Simulation summary

HSE12 run on Sr2ZnPBi (Cmc2_1), under an applied pressure of 8 GPa finished: theoretical band-gap energy = 0.53 eV
HSE06+D3(BJ) run on C4H3BrN2 (P2_1/c), under an applied pressure of 2 GPa finished: theoretical band-gap energy = 4.33 eV